DFT results

TaSbO5 (space group Cmmm) (pressurized to 5 GPa) was studied in GGA-PBE, where its distance from Ta to its farthest first-shell neighbor equals 1.920 Å and its ΔV/V equals -3.966 %.

ordered Ta0.25Nb0.75Bi (space group Pmm2) (pressurized to 1.5 GPa) was studied in GGA-PBE, where its distance from Ta to its farthest first-shell neighbor equals 2.885 Å and its ΔV/V equals -1.319 %.

TaWMo2Se8 (space group Cm) (uniaxial strain ε = +2.25% along [010]) was studied in PBE+D3(BJ), where its distance from Ta to its farthest first-shell neighbor equals 2.575 Å and its mean transverse strain ε_trans equals -0.414 %.

Within GGA-PBEsol, ZrTaSi2 (space group P21/m) (-2.4% uniaxial strain along [001]) is found to have a distance from Ta to its farthest first-shell neighbor of 2.768 Å and a mean transverse strain ε_trans of 0.753 %.

TaRuO4 (space group P21/c) (uniaxial strain ε = +3.6% along [001]) was studied in GGA-PBEsol, where its distance from Ta to its farthest first-shell neighbor equals 2.034 Å and its mean transverse strain ε_trans equals -1.313 %.

CaHfTa2O8 (space group P2) (uniaxial strain ε = -1.6% along [001]) was studied in GGA-PBE, where its distance from Ta to its farthest first-shell neighbor equals 2.066 Å and its mean transverse strain ε_trans equals 0.514 %.

ordered Na0.5Li0.5GeTaO5 (space group C2) (pressurized to 4 GPa) was studied in GGA-PBEsol, where its distance from Ta to its farthest first-shell neighbor equals 2.007 Å and its ΔV/V equals -4.692 %.

Within GGA-PBE, Ta2NbC3 (space group C2/m) (uniaxial strain ε = +2.4% along [001]) is found to have a distance from Ta to its farthest first-shell neighbor of 2.266 Å and a mean transverse strain ε_trans of -0.558 %.

Within GGA-PBEsol, M'-YTaO4 (-1.5% (001) biaxial strain) is found to have a distance from Ta to its farthest first-shell neighbor of 2.213 Å and an εzz (z normal to the (001) plane) of 1.039 %.

TaMoCo2 (space group Cmmm) was studied in GGA-PBEsol, where its distance from Ta to its farthest first-shell neighbor equals 2.693 Å.

LaScTa2O8 (space group Cm) (+0.75% biaxial strain in the (001) plane) was studied in GGA-PBEsol, where its distance from Ta to its farthest first-shell neighbor equals 2.156 Å and its εzz (z normal to the (001) plane) equals -0.427 %.

TaMo3N4 (space group P2/m) (uniaxial strain ε = +0.75% along [001]) was studied in r2SCAN meta-GGA, where its distance from Ta to its farthest first-shell neighbor equals 2.199 Å and its mean transverse strain ε_trans equals -0.195 %.

TaMo3Se8 (space group Imm2) (-0.5% (010) biaxial strain) was studied in PBE+D3(BJ), where its distance from Ta to its farthest first-shell neighbor equals 2.563 Å and its εzz (z normal to the (010) plane) equals 0.209 %.

Within GGA-PBE, TaTiO4 (space group Cmmm) (-0.75% (100) biaxial strain) is found to have a distance from Ta to its farthest first-shell neighbor of 2.025 Å and an εzz (z normal to the (100) plane) of 0.280 %.

Ba2LaTaO6 (space group C2/m) (-1% (001) biaxial strain) was studied in GGA-PBEsol, where its distance from Ta to its farthest first-shell neighbor equals 2.003 Å and its εzz (z normal to the (001) plane) equals 1.042 %.

Ta2VC3 (space group Immm) (-1.5% (100) biaxial strain) was studied in DFT-LDA, where its distance from Ta to its farthest first-shell neighbor equals 2.191 Å and its εzz (z normal to the (100) plane) equals 0.964 %.

Within GGA-PBEsol, Ta2O5 (space group Pmmn) (+1% (100) biaxial strain) is found to have a distance from Ta to its farthest first-shell neighbor of 2.216 Å and an εzz (z normal to the (100) plane) of -0.789 %.

Ta3NbO10 (space group Pm) (+1% biaxial strain in the (001) plane) was studied in GGA-PBEsol, where its distance from Ta to its farthest first-shell neighbor equals 2.185 Å and its εzz (z normal to the (001) plane) equals -0.852 %.

Within PBE+D3(BJ), SbTaCl8 (space group Cmmm) (pressurized to 1 GPa) is found to have a distance from Ta to its farthest first-shell neighbor of 2.384 Å and a ΔV/V of -5.550 %.

Within GGA-PBE, TaNbTe5 (space group Pm) (pressurized to 4 GPa) is found to have a distance from Ta to its farthest first-shell neighbor of 2.833 Å and a ΔV/V of -8.367 %.

ordered Ta1.5Nb0.5Se8I (space group F222) (uniaxial strain ε = +2% along [001]) was studied in GGA-PBEsol, where its distance from Ta to its farthest first-shell neighbor equals 2.703 Å and its mean transverse strain ε_trans equals -0.258 %.

Within GGA-PBE, HfZr2Ta3N6 (space group Pmm2) (+0.5% (010) biaxial strain) is found to have a distance from Ta to its farthest first-shell neighbor of 2.302 Å and an εzz (z normal to the (010) plane) of -0.213 %.

Within GGA-PBEsol, ZrTa2TiSi4 (space group Pmmm) (at 4.5 GPa) is found to have a distance from Ta to its farthest first-shell neighbor of 2.992 Å and a ΔV/V of -2.723 %.

Within r2SCAN meta-GGA, YLuTa2O8 (space group C2) (uniaxial strain ε = +1% along [010]) is found to have a distance from Ta to its farthest first-shell neighbor of 1.948 Å and a mean transverse strain ε_trans of -0.206 %.

Within GGA-PBEsol, ordered Ta0.5Nb0.5Si0.75Ge0.25 (space group Pm) (-0.75% (001) biaxial strain) is found to have a distance from Ta to its farthest first-shell neighbor of 3.204 Å and an εzz (z normal to the (001) plane) of 0.885 %.

Ta2WC3 (space group C2/m) (uniaxial strain ε = +1.2% along [010]) was studied in GGA-PBEsol, where its distance from Ta to its farthest first-shell neighbor equals 2.223 Å and its mean transverse strain ε_trans equals -0.329 %.

Within GGA-PBEsol, VTa2NbO8 (space group Cmmm) (-2% (010) biaxial strain) is found to have a distance from Ta to its farthest first-shell neighbor of 2.059 Å and an εzz (z normal to the (010) plane) of 0.941 %.

Ta4Nb2N3 (space group Cm) (-1% (001) biaxial strain) was studied in r2SCAN meta-GGA, where its distance from Ta to its farthest first-shell neighbor equals 2.154 Å and its εzz (z normal to the (001) plane) equals 0.952 %.

HfTi2TaSi8 (space group Pm) (pressurized to 8 GPa) was studied in r2SCAN meta-GGA, where its distance from Ta to its farthest first-shell neighbor equals 2.771 Å and its ΔV/V equals -5.056 %.

Within GGA-PBEsol, TiTa2Si6 (space group C222) (uniaxial strain ε = -0.8% along [100]) is found to have a distance from Ta to its farthest first-shell neighbor of 2.752 Å and a mean transverse strain ε_trans of 0.109 %.

Within GGA-PBEsol, Mg2ScTa (space group Pmm2) (+1% biaxial strain in the (001) plane) is found to have a distance from Ta to its farthest first-shell neighbor of 3.169 Å and an εzz (z normal to the (001) plane) of -1.021 %.

TiTa3Nb2C3 (space group Cm) (+2% biaxial strain in the (001) plane) was studied in r2SCAN meta-GGA, where its distance from Ta to its farthest first-shell neighbor equals 2.227 Å and its εzz (z normal to the (001) plane) equals -1.302 %.